Simulation summary

Crystal, System, Method, Silicon–silicon separation along the bond to the leaving group [Å], Length of the new Si-F bond [Å], Angle between the newly formed bond and the leaving-group bond [deg]
"second intermediate in the aqueous cleavage of the Si-Si bond of SiH2-Si on an edge of a ten-atom cage cut from silicon and capped with H, as on a (100) face (a cluster model of silicon) by HF2⁻", "3 further explicit waters, etchant at 1 mol/L, associative path; at this point: with the bond broken and a new group on the center", B3LYP-D4/C-PCM, 3.516, 1.661, 165